First-principles data

compound & space group & method & modulus of elasticity in shear [GPa] & E-modulus [GPa] \\
\hline
scheelite-type barium molybdate & I4$_{1}$/a & r²SCAN & 26 & 68 \\